trigonal tellurium (0001) surface, 13.9 Å film by PBE+SOC (remark: doubtful: it includes the strain energy of another functional's geometry) → surface energy γ 0.51 J/m^2